First-principles data

formula  space group  system  theory  remark  result
Au1 Cu1 O2  R-3m  at 6 GPa  GGA-PBE  -  density of states within about 0.2 eV of the Fermi energy 0.912 states/eV per atom; mean Fermi velocity ⟨v_F⟩ 2.686 10⁵ m/s
Hf2Zr3N5  R-3m  +1% uniaxial strain along [010]  LDA  -  density of states within about 0.2 eV of the Fermi energy 0.325 states/eV per atom
Cd1 Mg7  P-6m2  -  r²SCAN  doubtful  density of states within about 0.2 eV of the Fermi energy 0.282 states/eV per atom
TiS (titanium monosulfide)  P6_3/mmc  uniaxial strain ε = -1.5% along [11-20]  GGA-PBE  -  density of states within about 0.2 eV of the Fermi energy 0.560 states/eV per atom; ΔE vs. the undeformed cell 1.651 meV/atom; stress along the uniaxial loading direction (positive for tension) -2.471 GPa